Within vdW-DF-cx, a slab model of the (100) surface of Sc₂Ni₆Si (slab thickness of about 8 Å, indexed in the ordered cell, Ni atoms nearest the surface replaced with Pt) is found to have a work function of 4.3 eV.

Within DFT (r2SCAN), Sr₂Au₂Al(1 0 0) (Fdd2) (slab thickness = 10.8 Å) is found to have a work function of 2.9 eV.

A slab model of the (101̄0) surface of Sc₃Ru₂NiSn₃ (slab thickness of about 13 Å, indexed in the ordered cell, Sc atoms nearest the surface replaced with Hf) was studied in HISS+SOC, where its work function equals 4.3 eV.

The (10-10) surface of PtAg5 (P-62m) (4.3 Å film) was studied in DFT-LDA (remark: doubtful), where its work function equals 4.7 eV.

Within DFT-LDA, the (010) surface of CoNiB (Fdd2) (4.6 Å film) is found to have a work function of 5.6 eV.

Within DFT (PBEsol), CaAgBi(101̄0) (P6₃mc) (slab thickness = 8.3 Å) is found to have a work function of 4.2 eV.

Within DFT-LDA, Ti₆RhCu(1 0 0) (I4/mmm) (slab thickness = 4.3 Å) is found to have a work function of 3.7 eV.

Co₂NiAgAl₄(1 0 0) (Cmmm) (slab thickness = 12.1 Å) was studied in hybrid DFT (HSE06), where its work function equals 3.9 eV.